P21/c ZrO2 with 6.25% of the cations replaced by B, charge-balanced by O vacancies at 1.56% site concentration, stress-free, one quasi-random Zr30B2O63 cell / r2SCAN+rVV10 / mean Born effective charge on B atoms: 2.54 e / mean Born effective charge on Zr atoms: 5.25 e / mean Born effective charge on O atoms: -2.58 e
Hf0.5Zr0.5O2 in the tetragonal P42/nmc structure with B replacing 12.5% of the cations, charge-balanced by vacancies on 3.12% of the O sites, stress-free, one quasi-random Hf14Zr14B4O62 cell / r2SCAN+rVV10 (remark: the tetragonal cell is distorted, and is tetragonal only on average; the cell is held, and may deform if free) / mean Born effective charge on B atoms: 2.89 e / mean Born effective charge on Hf atoms: 5.15 e / mean Born effective charge on Zr atoms: 5.25 e / mean Born effective charge on O atoms: -2.54 e